Formula	Space group	System	Functional	Remark	Result
Hf$_2$SiGeO$_8$	Pmma	-	HSE06+BSE	-	589 nm refractive index with excitonic contributions included 2.021
ScIrRu$_2$	P4/mmm	-	HSE06	-	calculated E$_g$ 0.0 eV
SnReS$_2$Se$_2$	Pm	external pressure of 4 GPa	rVV10	-	cell volume per atom 21 Å³ per atom
CaZrPb$_2$O$_6$	F-43m	-	PBEsol	-	calculated E$_g$ 2.6 eV
LuPd$_3$Au	P-1	-	HSE06	doubtful: it includes the strain energy of another functional's geometry	E$_f$ -0.8 eV atom⁻¹
C6H14AuN4O12	P-1	-	rVV10	-	E$_f$ -0.8 eV atom⁻¹
LuAsO$_3$	R3m	-	PBEsol0+SOC	-	calculated E$_g$ 6.2 eV
Mo$_3$Ru$_3$AgAl	Pmm2	-	PBEsol	-	cell volume per atom 15 Å³ per atom
tetradymite-type Sb2SeTe2	R-3m	+5.4% shear strain between [1-100] and [0001]	rev-vdW-DF2	-	energy relative to the unstrained structure 5.480 meV atom⁻¹; shearing stress 0.872 GPa
Ti$_4$NbCo$_5$	P4/mmm	external pressure of 8 GPa	MACE-MPA-0 (machine-learned potential)	-	cell volume per atom 13 Å³ per atom
BaSrPb2Se4	P2/m	-	PET-MAD-S 1.6 (machine-learned potential)	-	cell volume per atom 32 Å³ per atom
Ta$_8$Ru$_3$Mg	P4/mmm	-	PBEsol	-	frequency of the lowest Γ-point optical mode (negative values denote imaginary frequencies) 44.52 cm^-1
CSe2	P42/mnm	started as P41212	LDA	doubtful: it includes the strain energy of another functional's geometry	E$_f$ 0.9 eV atom⁻¹
AgSmS$_2$	R-3m	-	PBEsol+SOC	-	calculated E$_g$ 0.0 eV
MgZn$_3$Se$_2$Te$_2$	Cmmm	-	PBEsol	-	density of states N(E) averaged over approximately E$_F$ ± 0.2 eV 0.333 states/eV per atom
K3AuSn4	Pmmn	at 2 GPa	HSE06	-	cell volume per atom 33 Å³ per atom
Mg$_3$In$_2$Pb$_3$	Immm	-	PBEsol	-	density of states N(E) averaged over approximately E$_F$ ± 0.2 eV 0.413 states/eV per atom
C$_3$H$_6$Cl$_6$Si$_3$	P-1	external pressure of 0.5 GPa	r2SCAN+D3(BJ)	-	calculated E$_g$ 5.8 eV
Li$_2$PbGeS$_3$Se	Cmm2	ordered, space group Cm, 44% unlike pairs	PET-OMat-S (machine-learned potential)	-	polycrystalline shear modulus in the Voigt-Reuss-Hill approximation 9.80 GPa; Hill Young's modulus E$_H$ 25.30 GPa; maximum zone-centre phonon frequency ω$_{max}$ of the modelled cell 384.5 cm^-1; relative energy vs. the Cm ordering with 50% heteroatomic pairs 2.185 meV atom⁻¹; ν$_H$ 0.291; longitudinal acoustic velocity (polycrystalline average) 2.769 km/s
VFeCoRh	Pmmm	-	PBEsol	-	E$_f$ -0.2 eV atom⁻¹
Mg$_3$In$_2$P$_4$	C2/c	external pressure of 6 GPa	HSE06	-	calculated E$_g$ 1.6 eV
Pb$_5$SSe$_2$Te$_2$	R-3m	ordered, space group R-3m, 43% unlike pairs	r²SCAN	-	D$_{calc}$ 7.955 g/cc; ⟨d$_{NN}$⟩ 3.105 angstrom; unit-cell parameter a 4.442 angstrom; lattice constant c 108.6 angstrom
ordered CuGaSe<sub>0.25</sub>S<sub>0.25</sub>Te<sub>1.5</sub>	#6	-	r²SCAN	doubtful: it includes the strain energy of another functional's geometry	E$_f$ -0.1 eV atom⁻¹
CaTiSeO6	P312	-	r²SCAN	-	electron effective mass m* 0.74 mₑ